DFT results

[r²SCAN+rVV10] cesium lithium antimonide CsLi2Sb (R-3m): shear modulus = 7 GPa, Young's modulus = 17 GPa
[HSE06+D3] KMo2O4F5 (Pnma): computed least direct gap = 4.70 eV, computed band gap with spin-orbit coupling = 4.70 eV, density = 3.68 g/cm³, energy above competing phases = 5 meV/atom
[r2SCAN] LuWO4Cl (P-1): density = 6.46 g/cm³, energy above competing phases = -19 meV/atom, cohesive energy = 6.37 eV/atom
[r²SCAN+U+rVV10] WTeO6 (Pn-3): density = 6.87 g/cm³, energy above competing phases = 31 meV/atom
[HSE06, as a correction to r²SCAN+rVV10] Zn2NiRe2TeO14 (P-31c), (0001) surface: ionisation energy by HSE06 = 10.17 eV, electron affinity by HSE06 = 7.36 eV
[derived from HSE06, and from the study of doping limits (r²SCAN, against HSE06's band edges)] LiP3H2 (Cc): span between the two doping limits = 1.54 eV
[the study of adsorption in HSE06 (starting from r²SCAN's structures)] barium vanadium oxide Ba3V4O13 (C2/c), (100) surface: adsorption energy of OH by HSE06 = 2.46 eV
[r2SCAN] niobium ruthenium silicide NbRuSi2 (Pnnm): shear modulus = 113 GPa, Young's modulus = 288 GPa
[r2SCAN] L10 TaIr(112) slab: surface energy = 2.76 J/m2
[r2SCAN] Mo2S3 (P21/m): density = 5.73 g/cm³, energy above competing phases = 63 meV/atom, cohesive energy = 4.84 eV/atom, states at Fermi level = 0.33 per eV per atom; vs experiment: density = 5.91 g/cm³ (monoclinic)
[r2SCAN] LaGa6 intermetallic (P4/nbm): density = 6.50 g/cm³, energy above competing phases = 15 meV/atom, cohesive energy = 3.40 eV/atom, states at Fermi level = 0.17 per eV per atom
[r²SCAN+rVV10] Cd2Ga3As3Se2 (Imm2): energy above competing phases = 30 meV/atom